First-principles data

Q: What does DFT-HSE06 give for In3GaSbAs3 in Amm2, #38?
A: The electron effective mass is 0.02 mₑ.

Task: estimate the DFT-r2SCAN result for Sc3GaAl2N6 in P-3m1, #164.
Answer: electron effective mass 0.43 mₑ

Q: What does DFT-HSE06 give for Gd3YO4F4 in Cm, #8 (remark: doubtful)?
A: The electron effective mass is 1.19 mₑ.

Task: estimate the DFT-r2SCAN result for Ca3PF3 in P21/m, #11.
Answer: electron effective mass 0.61 mₑ